Computed values

orthorhombic Y2PtCu (Pmc2_1) was studied in r2SCAN meta-GGA, where its interband ε2 (0.5 eV) equals 73, its interband ε2 (0.75 eV) equals 56, its interband ε2 (1 eV) equals 39, its interband ε2 (1.25 eV) equals 29, its interband ε2 (1.5 eV) equals 22 and its interband ε2 (2 eV) equals 12.

Within r2SCAN meta-GGA, hexagonal Ca2PtGe3 (P6/mmm) is found to have an interband ε2 (3 eV) of 13 and an interband ε2 (5 eV) of 6.1.

Nb5Te (Cmmm) was studied in r2SCAN meta-GGA, where its interband ε2 (0.5 eV) equals 82, its interband ε2 (0.75 eV) equals 58, its interband ε2 (1 eV) equals 51, its interband ε2 (1.25 eV) equals 47, its interband ε2 (1.5 eV) equals 41 and its interband ε2 (2 eV) equals 27.

BaLa4Te5 (C2/m) was studied in r²SCAN+rVV10, where its interband ε2 (3 eV) equals 2.0 and its interband ε2 (5 eV) equals 9.3.

Within r2SCAN meta-GGA, orthorhombic Mg2VIr3 (Cmmm) is found to have an interband ε2 (0.5 eV) of 54, an interband ε2 (0.75 eV) of 49, an interband ε2 (1 eV) of 36, an interband ε2 (1.25 eV) of 32, an interband ε2 (1.5 eV) of 37 and an interband ε2 (2 eV) of 33.

hexagonal LaSi2 (P6/mmm) was studied in r2SCAN meta-GGA, where its interband ε2 (3 eV) equals 8.0 and its interband ε2 (5 eV) equals 9.4.

tetragonal Sr2PtAu3In4 (P-4m2) was studied in r2SCAN meta-GGA, where its interband ε2 (0.5 eV) equals 71, its interband ε2 (0.75 eV) equals 53, its interband ε2 (1 eV) equals 41, its interband ε2 (1.25 eV) equals 26, its interband ε2 (1.5 eV) equals 24 and its interband ε2 (2 eV) equals 13.

Within r2SCAN meta-GGA, tetragonal YAl2Ge (P4/mmm) is found to have an interband ε2 (3 eV) of 15 and an interband ε2 (5 eV) of 6.8.

rhombohedral Ca3Ni6Cu2Al (R-3m) was studied in r2SCAN meta-GGA, where its interband ε2 (3 eV) equals 10 and its interband ε2 (5 eV) equals 4.7.

Within r2SCAN meta-GGA, orthorhombic Ca2Cu5Al5 (Pmmm) is found to have an interband ε2 (3 eV) of 12 and an interband ε2 (5 eV) of 6.0.

Within r2SCAN meta-GGA, tetragonal Fe2RhAl3 (P4/mmm) is found to have an interband ε2 (0.5 eV) of 83, an interband ε2 (0.75 eV) of 41, an interband ε2 (1 eV) of 35, an interband ε2 (1.25 eV) of 27, an interband ε2 (1.5 eV) of 20 and an interband ε2 (2 eV) of 17.

Within r²SCAN+rVV10, hexagonal Pr5Bi3 (P6_3/mcm) is found to have an interband ε2 (3 eV) of 14 and an interband ε2 (5 eV) of 11.

Within r2SCAN meta-GGA, monoclinic Hf3Ni2Si4 (C2/m) is found to have an interband ε2 (3 eV) of 14 and an interband ε2 (5 eV) of 12.

Within r²SCAN+rVV10, orthorhombic TeSe (Cmcm) is found to have an interband ε2 (3 eV) of 2.1 and an interband ε2 (5 eV) of 0.45.

Ca2GaAl7 (P4mm) was studied in r2SCAN meta-GGA, where its interband ε2 (0.5 eV) equals 28, its interband ε2 (0.75 eV) equals 18, its interband ε2 (1 eV) equals 20, its interband ε2 (1.25 eV) equals 24, its interband ε2 (1.5 eV) equals 21 and its interband ε2 (2 eV) equals 34.

Sc3MgO (Cm) was studied in r2SCAN meta-GGA, where its interband ε2 (0.5 eV) equals 49, its interband ε2 (0.75 eV) equals 40, its interband ε2 (1 eV) equals 31, its interband ε2 (1.25 eV) equals 28, its interband ε2 (1.5 eV) equals 22 and its interband ε2 (2 eV) equals 15.

tetragonal Zr2Cu2Si2AsP (P4mm) was studied in r2SCAN meta-GGA, where its interband ε2 (0.5 eV) equals 31, its interband ε2 (0.75 eV) equals 31, its interband ε2 (1 eV) equals 24, its interband ε2 (1.25 eV) equals 20, its interband ε2 (1.5 eV) equals 20 and its interband ε2 (2 eV) equals 19.

CeCuGe (P63/mmc) was studied in r2SCAN meta-GGA, where its interband ε2 (3 eV) equals 9.4 and its interband ε2 (5 eV) equals 11.

monoclinic TaNbO4 (P2/c) was studied in r2SCAN meta-GGA, where its interband ε2 (3 eV) equals 3.9 and its interband ε2 (5 eV) equals 5.6.

orthorhombic MgPtSi (Pnma) was studied in r2SCAN meta-GGA, where its interband ε2 (3 eV) equals 9.4 and its interband ε2 (5 eV) equals 6.7.

orthorhombic MgPd6Cu5 (Cmmm) was studied in r2SCAN meta-GGA, where its interband ε2 (3 eV) equals 9.5 and its interband ε2 (5 eV) equals 5.8.

Within r2SCAN meta-GGA, tetragonal Ta2FeCo9 (P4/mmm) is found to have an interband ε2 (3 eV) of 24 and an interband ε2 (5 eV) of 8.2.

Within r2SCAN meta-GGA, tetragonal Nb4ZnGe (P4/mcc) is found to have an interband ε2 (0.5 eV) of 63, an interband ε2 (0.75 eV) of 43, an interband ε2 (1 eV) of 37, an interband ε2 (1.25 eV) of 36, an interband ε2 (1.5 eV) of 34 and an interband ε2 (2 eV) of 27.

Sr2Pd4ZnSb3 (P-4m2) was studied in r2SCAN meta-GGA, where its interband ε2 (3 eV) equals 6.3 and its interband ε2 (5 eV) equals 6.3.